First-principles data

amorphous Al0.5P0.5O1.45N0.36 on InGaAs2 by dielectric-dependent PBE0 (remark: a learned potential made the glass; this method failed its lab check) => calculated forbidden gap width of the dielectric 7.375 eV
SiSe$_2$ (100) [Ibam]/BaGeO$_3$ (001) [P2$_1$2$_1$2$_1$] stack by r2SCAN+rVV10 with HSE06 band edges => VBO (film − the substrate) 0.67 eV, CBO (film − the substrate) -2.18 eV
MgAl$_2$O$_4$ (111) [Fd-3m] with a MoS$_2$ (0001) [P6$_3$/mmc] overlayer by r2SCAN+rVV10 => ideal work of separation 0.86 J/m^2, shortest film–substrate distance 2.31 Å, interfacial dipole energy 1.04 eV
Ru$_2$P on diamond (100) by r2SCAN => interfacial energy per unit area (γ$_{int}$) 3.84 J/m^2
film of Pd (001) on TaN-terminated ε-Fe2N-structured Ta$_2$N (−12−11) by r2SCAN+rVV10 => interface distance d$_{int}$ 1.91 Å
film of TiN (001) on spinel-structured MgAl$_2$O$_4$ (001) by r2SCAN+rVV10 => interface distance d$_{int}$ 2.08 Å
interface of HgZnS (Hg content 56.25%) with Cd$_{0.5}$Mg$_{0.5}$S$_{0.9375}$Te$_{0.0625}$ on Hg$_{0.5625}$Zn$_{0.4375}$S(110) by HSE06 + spin-orbit coupling => CBO (second layer − the first layer) 0.964 eV, VBO (first layer − the second layer) 0.238 eV, calculated band gap E$_g$ of the first layer 1.412 eV, calculated band gap E$_g$ of the second layer 2.614 eV
P6/mmm SrAg5(10-10) on R-3m CuRhO2(01-12) by r2SCAN+rVV10 => shortest film–substrate distance 2.29 Å, interfacial dipole energy -1.73 eV